First-principles data

With HSE06 ΔSCF on r2SCAN+rVV10 geometries, we obtain for a C atom (in C5HF6O2; bonded to O and 2 C, and to O of the surface) of reacted hexafluoroacetylacetone (enol) (split into C5HF6O2 (on Hf and O) and H (on O)) on clean m-HfO2(001) (θ = 0.95 nm⁻²) (remark: not checked against measurements; the surface is metastable, as it has a lower form; other products may be lower) a core-level C 1s binding-energy shift (relative to C bonded to O and 2 C in gaseous Hhfac, 1.23, 1.43 and 1.54 Å from its heavy neighbours) of -0.66 eV.
Calculations on Be replacing In complexed with Si replacing In in InP (charge 0, atom: Si with 4 P at 2.30 to 2.31 Å, part of the defect) with r2SCAN ΔSCF (remark: such values missed their lab check; one k-point can split like atoms by about 0.3 eV; the frozen core may make Si's shifts 10 to 20% too large) yield a core-level Si 2p binding-energy shift (relative to Si on In's site at charge +1) of -0.27 eV, an initial-state part of the Si 2p shift (relative to Si on In's site at charge +1) of -0.27 eV and a final-state (screening) part of the Si 2p shift (relative to Si on In's site at charge +1) of 0.00 eV.
With DFT-PBEsol, we obtain for polar orthorhombic (Pca21) Hf0.5Zr0.5O2 with Sc on 12.5% of the cation sites and W on 6.25% of the cation sites (stress-free, one quasi-random Hf13Zr13Sc4W2O64 cell, uniform polarization reversal through the tetragonal structure) (remark: not checked against measurements; the tetragonal structure is distorted) a switching barrier of 42.8 meV per formula unit, an energy of the reversed state relative to the start, with the dopants left in place of 1.8 meV per formula unit and a spontaneous polarization (half the charge switched along c) of 51.5 μC/cm².
With RPBE//rev-vdW-DF2, we obtain for the reaction AlCpI2* → AlI2* + (Cp)* on Al/Cu-terminated η2-CuAl(001) (axes b < c < a) (remark: this method puts whole depositions too far uphill; an adsorbate's ring lies on the surface, and has nearly left its metal) a reaction energy (each species adsorbed separately) of -0.02 eV.